Crystal & Symmetry & Theory & Computed band gap Eg [eV] \\
\hline
B2NAs & P3m1, No. 156 & GFN1-xTB (tight binding) & 0.0 \\